Simulation summary

Within ωB97M-V//ωB97X-D3(BJ), the reactant complex of the gas-phase protolysis W(NH2)Cl4 + NH3 → W(NH2)2Cl3 + HCl (doublet) (remark: not checked against measurements; strong spin-orbit coupling is left out) is found to have an enthalpy minus the summed enthalpies of the isolated reactants, all at 298 K of -105.0 kJ/mol.

A surface O atom (bonded to H and Si, and to Cr of the adsorbate; donating an H bond to O; 0.3 Å below the adsorbate-free surface's top heavy atom) beside the adsorbed product of the step Cr(CO)6 → Cr(CO)5* + CO on (101)-oriented α-cristobalite SiO₂ with a single-silanol surface concentration of 4.9 × 10¹⁴ cm⁻² (adsorbed at a surface density of 0.61 × 10¹⁴ per cm²) was studied in r²SCAN ΔSCF on r²SCAN+rVV10 geometries (remark: its lab check passed, but had no case like this; the product may have lower forms), where its O 1s core ionization energy (relative to the vacuum level of the surface with no adsorbate, calibrated using one experimental peak) equals 538.85 eV, its O 1s BE shift from the substrate signal equals 0.88 eV, its ΔBE_initial(O 1s) vs. substrate peak equals 0.86 eV and its relaxation contribution to the O 1s chemical shift with respect to the substrate peak equals 0.02 eV.

Within rev-vdW-DF2, the reaction CH3CH2OH* → CH3CHOH* + H* on Mo(110) precovered with 1.7 C6H6 per nm² (1.75 nm² cell) (remark: not checked against measurements) is found to have a reaction energy at infinite separation of the adsorbed species of -0.39 eV.

Within r²SCAN+rVV10, the band of the C-C stretch of CH bonded to two C and Ru (mixed with the bend of CH bonded to two C and Ru; the higher in wavenumber of 2 such; 2 modes per cell) at the reacting site after the step N-H* + RuCp2 → N-Ru(C5H5)* + CpH on β-Si₃N₄(0001) (NH₂: 6.0 nm⁻², NH: 6.0 nm⁻²) (slab model with a cell area of 1.5 nm²) (remark: such values missed their lab check in r2SCAN+rVV10; the product may have lower forms) is found to have an intensity-weighted centroid of the harmonic frequencies of 1370 cm⁻¹ and a ν̃_harm with H replaced by ²H of 1342 cm⁻¹.

Within DFT-r2SCAN, an O vacancy holding one H in amorphous Ga-Sn-Zn oxide (Ga:Sn:Zn = 1:2:4) (charge +1, with H bonded to Zn at 1.73 Å, Zn at 1.74 Å, and 2.67 Å from the nearest O) (remark: a learned potential made the glass; this method's wavenumbers just missed their lab check) is found to have a highest H vibrational frequency in the harmonic approximation of 1230 cm⁻¹ and a Bader charge on H of -0.45 e.

A C atom (in C4H10Ga; bonded to 3 H and C; one of 2 alike) of reacted GaEt3 (split into C4H10Ga (on O) and C2H5 (on Zn)) on hydroxylated wz-ZnO(0001) (5.6 μ-OH nm⁻²) (adsorbed at a surface density of 0.92 × 10¹⁴ per cm²) was studied in HSE06 ΔSCF on r²SCAN+rVV10 geometries (remark: not checked against measurements; the slab has an unscreened polarization field; other products may be lower), where its C 1s chemical shift ΔE_b against C with 3 H and one C as neighbours in triethylgallium vapour equals -2.44 eV.

An O atom (bonded to 1 In, 1 Ga and 1 Zn; 3.76 Å from the defect) at interstitial H (charge +1; as a hydroxyl; nearest metals Ga at 2.4 Å, Ga at 2.6 Å, In at 2.8 Å, In at 3.1 Å and Zn at 3.3 Å) in InGaZnO₄ (amorphous, low density, 5.24 g/cm³) was studied in LAK on r²SCAN geometries (remark: such values missed their lab check; a learned potential made the glass; includes a lasting rearrangement of the glass), where its ¹⁷O C_Q equals 5.09 MHz.

Within DFT-HSE06, the Fe_{Mg} defect in MgO (magnesium oxide) (space group Fm3̄m) (charge 0, spin 2, about C2h symmetry, nucleus: Fe with 6 O at 2.12 to 2.15 Å, part of the defect and with the most spin) (remark: transition-metal guests' couplings missed their lab check; the orbital term is left out, and may be large) is found to have an isotropic hyperfine constant a of iron-57 of -21.0 MHz and a ⁵⁷Fe dipolar hyperfine parameter A_dip (A∥ = A_iso + 2A_dip) of 5.78 MHz.

A surface Ti atom (bonded to 3 N, and to 2 F of the adsorbate; 1.0 Å above the adsorbate-free surface's top heavy atom) beside reacted XeF2 (split into Xe (with no bond to the surface) and 2 × F (on Ti)) on TiN(111) slab capped by a complete layer of NH in place of the next N plane (adsorbed at a surface density of 1.08 × 10¹⁴ per cm²) was studied in RPBE ΔSCF on r²SCAN+rVV10 geometries (remark: its lab check passed, but had no case like this; an idealized termination; its calibration, in a metal, may not carry over; other products may be lower), where its E_B(Ti 2p3/2) (E_F = 0, calibrated to one experimental line) equals 456.12 eV.

Within DFT-r2SCAN, an O atom (bonded to 1 In and 2 Ga; 3.53 Å from the defect) at an O vacancy holding one H (charge -1; as H on metal; the missing O was bonded to 2 In, 1 Ga and 1 Zn; nearest metals In at 2.1 Å, Zn at 2.1 Å, Ga at 2.3 Å, In at 2.9 Å and Ga at 3.4 Å) in amorphous In-Ga-Zn oxide (In:Ga:Zn = 2:3:1) (remark: not checked against measurements; a learned potential made the glass; it may ionize in a larger cell; metals trap two of the electrons, and in HSE06 such forms are almost never as stable as charge +1; without the cell's charged background, about 0.2 eV higher per unit of positive charge; with the core hole its sign may differ) is found to have an initial-state ΔBE(O 1s) vs. the O mean in the defect-free film of -0.35 eV and an O 1s binding energy shift in the initial-state approximation, relative to the same atom without the defect of -0.02 eV.

Within DFT-r2SCAN, a Ga atom (bonded to 5 O; to 6 O without the defect; 3.35 Å from the defect) at an O vacancy (charge 0; the missing O was bonded to 3 Ga; nearest metals Ga at 1.5 Å, Ga at 1.5 Å, Ga at 2.0 Å, Ga at 3.2 Å and Zn at 3.3 Å) in amorphous ternary oxide containing gallium and zinc in a mole ratio of 5 to 1 (remark: such values missed their lab check; a learned potential made the glass) is found to have a ⁷¹Ga quadrupolar coupling constant C_Q of 24.5 MHz and an EFG asymmetry parameter η of 0.07.

Within PBEsol ΔSCF on r²SCAN+rVV10 geometries, a Ga atom (in C4H10GaO; bonded to O and C, and to 2 O of the surface) of the adsorbed product of the step O-GaEt2* + N2O → O-GaEt(OEt)* + N2 (earlier: GaEt3 binds at O-H and loses Et as C2H6) on hydroxylated β-Ga2O3(010), with 5.8 terminal OH and 5.8 bridging OH per nm² (coverage 0.73 per nm²) (remark: its lab check passed, but had no case like this; the product may have lower forms) is found to have a Ga 2p3/2 BE shift from the substrate signal of 0.46 eV.

Within DFT-HSE06, the Y_{Hf}-Zr_{Hf} complex in HfO₂ (hafnium oxide) (space group Pca2₁) (charge +1, spin 1, about C1 symmetry, nucleus: O with 2 Hf at 2.02 to 2.12 Å and 1 Y at 2.42 Å, 2.34 Å from the atom with the most spin) (remark: the electron may be partly the host's own) is found to have a net p-electron spin within the atom's projector augmented-wave sphere of 0.316 electrons.

a short-circuited Al(001)/PbTiO₃(001)/Al(001) capacitor with a tetragonal P4mm film (16 cation planes, TiO₂/PbO terminated (bottom/top), fcc Al electrodes strained to the film, abrupt monodomain model) was studied in TASK on r²SCAN+rVV10 geometries (remark: not checked against measurements; carriers spilled into the film in r2SCAN+rVV10, so barriers and fields reflect a pinned band edge, not the interface; an electrode reconstructed; sensitive to the k-mesh; such voltages were far off in lab checks, mostly with the wrong sign), where its built-in bias from the top-minus-bottom electron barrier difference at zero electric displacement equals 0.77 V.

polar orthorhombic (Pca21) HfO2 with Sc on 12.5% of the cation sites and compensating vacancies on 3.12% of the O sites (clamped to the polar phase's (001) plane at 0% biaxial strain, in its own lowest orientation, one quasi-random Hf28Sc4O62 cell) was studied in HSE06 on r²SCAN+rVV10 geometries (remark: not checked against measurements), where its highest occupied state relative to that of the polar Pca2_1 film (anion alignment) equals 0.00 eV and its E_CBM − E_CBM(polar Pca21 film), aligned at the anions equals 0.00 eV.

Within collision-limit rate theory on ωB97M-V//ωB97X-D3(BJ), the gas-phase proton-transfer reaction In(CH₃O)Cl₂ + CH₃OH → In(CH₃O)₂Cl + HCl (remark: this method missed its lab check on rates; no saddle was found, and the real rate may be far lower) is found to have a common logarithm of an upper bound on the high-pressure-limit reaction probability per collision at 100 °C of -12.8, a common logarithm of an upper bound on the high-pressure-limit reaction probability per collision at 200 °C of -10.3, a common logarithm of an upper bound on the high-pressure-limit reaction probability per collision at 300 °C of -8.7 and a common logarithm of an upper bound on the high-pressure-limit reaction probability per collision at 400 °C of -7.6.

the reaction NiCpN* → NiN* + (Cp)* on Al-terminated NiAl(100) was studied in harmonic transition-state theory on optB88-vdW//rev-vdW-DF2 (remark: the same calculation in rev-vdW-DF2 missed its lab check on barriers; no saddle, and the path may rise further), where its log10 of the forward rate constant in s⁻¹ at 200 °C equals 10.0, its log10 of the forward rate constant in s⁻¹ at 300 °C equals 10.5, its log10 of the forward rate constant in s⁻¹ at 400 °C equals 10.9 and its log10 k_b (s⁻¹ per site, unit coverages) at 300 °C equals 7.5.

the bond scission of adsorbed IrO₂ that gives IrO* and O* on iridium (100) was studied in optB88-vdW//rev-vdW-DF2 (remark: this method puts whole depositions too far uphill), where its reaction energy at infinite separation of the adsorbed species equals -0.73 eV.

The Au_{Zn} defect in zinc-blende ZnSe (spin magnetic moments of 2 and 1 μB in charge states +1 and 0, respectively) was studied in DFT-HSE06 (remark: from an extrapolated curve; such barriers missed their lab check, and real ones can be far lower), where its ΔE_b for hole capture, q = 0 (classical, from potential energy curves along the configuration coordinate) equals 0.00 eV and its Marcus barrier height for hole trapping at the defect with charge 0 equals 0.00 eV.

Within DFT-PBEsol, a free-standing 0.61 nm diameter [110] nanowire of Ni (space group Fm-3m) (7 atoms per repeat) (remark: this method missed its lab check on elements' work functions) is found to have a work function Φ of 4.71 eV.

Hf(NMe2)4 adsorbed on AlN(10-10), with one NH2 on each top Al and one H on each top N (non-dissociative adsorption, θ = 1.08 nm⁻²) was studied in RPBE-D3//r²SCAN+rVV10 (remark: not checked against measurements), where its energy of adsorption, negative when adsorption is favorable equals -1.02 eV.

Within HISS, interstitial hydrogen in amorphous indium tin zinc oxide (In:Sn:Zn = 4:1:1) (realization no. 5 of the 150-atom cell, electron chemical potential at the CBM, atomic reference ½H₂) (remark: a learned potential made the glass; not checked against measurements; includes a lasting rearrangement of the glass) is found to have an energy of formation at the most favourable site as a hydroxyl group with two neighbouring trapped electrons (charge -1) of -0.06 eV.

Within transition-state theory on RPBE with PBEsol's prefactor, a single Mo adatom on Pt(111) under 1.5% of biaxial tension (remark: not checked against measurements; the prefactor is assumed, and may be tenfold off) is found to have an exchange rate per path with a surface atom at 25 °C of 32 s⁻¹, an exchange rate per path with a surface atom at 100 °C of 5700 s⁻¹, an exchange rate per path with a surface atom at 250 °C of 2.1e+06 s⁻¹ and an exchange rate per path with a surface atom at 400 °C of 5.7e+07 s⁻¹.

Within RPBE on rescaled PBEsol geometries, the (320) surface of WSi2 (C11b structure, unreconstructed, vicinal to (110)) (remark: not checked against measurements) is found to have a surface energy per unit area of 2.2 J m⁻².

Within HSE06 on r²SCAN geometries, an In atom (with a share of the trapped electrons; neighbours O at 2.12, 2.17, 2.19 and 2.29 Å; nearest metal In at 2.88 Å; 2.2 Å from the defect) at an O vacancy holding one H (charge -1; as H on metal; the missing O was bonded to 2 In and 1 Zn; nearest metals Zn at 1.9 Å, In at 2.1 Å, In at 2.2 Å, Zn at 2.6 Å and Zn at 2.9 Å) in amorphous ternary oxide containing indium and zinc in a mole ratio of 1 to 3 (remark: such values missed their lab check, which had only other elements; a learned potential made the glass; it may ionize in a larger cell; metals trap two of the electrons, and in HSE06 such forms are almost never as stable as charge +1) is found to have a nuclear quadrupole interaction constant C_Q(¹¹⁵In) of 180 MHz and an EFG asymmetry parameter η of 0.50.

Within r²SCAN+rVV10, the reaction ZnEt2 → ZnEt* + Et* (dissociative adsorption) on monolayer h-BN (computational cell spanning 1.35 nm^2) is found to have a vacuum-referenced highest occupied level of the unreacted slab of -6.42 eV, a slab ε_LUMO referenced to the vacuum level (before reaction) of -0.83 eV and a Δμ_⊥ per cell (TS minus unreacted surface, positive toward vacuum) of 0.23 e Å.

Within rev-vdW-DF2, the band of the umbrella of CH3 bonded to Si (one mode per cell) at the reacting site after the step SiH3CH3(g) → SiH2CH3* + H* (at the two atoms of one dimer (bare Si and bare Ge)) on bare silicon (001) surface with a 2×1 reconstruction (slab model with a cell area of 2.4 nm²) (remark: not checked against measurements; the product may have lower forms) is found to have an infrared intensity per cell for polarization perpendicular to the surface of 0.1 km/mol.

The ligand transfer F* + HCOOH → HCOO* + HF, which hands HCOO to a top In atom (originally bonded to 6 F) on InF₃(011̄2) (in-plane supercell area: 1.17 nm2) was studied in ωB97M-V//r²SCAN+rVV10 (remark: not checked against measurements), where its E_ads before reaction (negative = bound) equals -1.10 eV, its energy of reaction from the isolated reactants to the adsorbed products, without desorption equals -0.36 eV and its reaction energy with the surface in its lowest-energy configuration found, separated reactants to separated products equals -0.65 eV.

Within optB88-vdW//rev-vdW-DF2, bond scission in SiF₂I₂* yielding SiF₂I* + I* on hexagonal MoSi₂(101̄1) terminated by Si atoms (remark: not checked against measurements; the surface itself rearranges) is found to have a reaction energy at infinite separation of the adsorbed species of -1.30 eV.

A Cl atom (in Cl2Ti; bonded to Ti, and to Rh of the surface; one of 2 alike) of the adsorbed product of the step TiCl3* → TiCl2* + Cl* (earlier: TiCl4 dissociates at its bond to Cl) on bare Rh(111) (coverage 1.01 per nm²) was studied in r²SCAN+rVV10 (remark: the product may have lower forms), where its Cl–Ti bond length equals 2.32 angstrom, its Cl–Rh bond length to the surface equals 2.53 angstrom and its height relative to the topmost heavy atom of the surface before adsorption equals 2.6 angstrom.

Within DFT-r2SCAN, the bound Cl–vacancy pair, with the vacancy on the Si site, in Mo₃Si (molybdenum silicide) (space group Pm3̄n) (Cl coordinated by 12 Mo) is found to have a Bader charge on Cl of -0.81 e and a volume of the Cl atom's Bader basin of 14.7 Å^3.

Within ωB97M-V//r²SCAN+rVV10, the ligand transfer F* + Al(CH3)3 → CH3* + AlF(CH3)2, which hands CH3 to a top Al atom (originally bonded to 2 O and 2 F; already with 2 CH3 in place of as many F) on fluorinated alpha-Al₂O₃(0001), 10.2 F/nm² (in-plane supercell area: 1.37 nm2) (remark: r2SCAN+rVV10 missed its lab check on barriers; a lower path may exist; other bonds change too; the barrier may be largely the molecule's release from another site; the product has a lower form; the starting surface has a lower form) is found to have an overall energy barrier, desorption included (largest energy rise from any state to any later state) of 4.14 eV.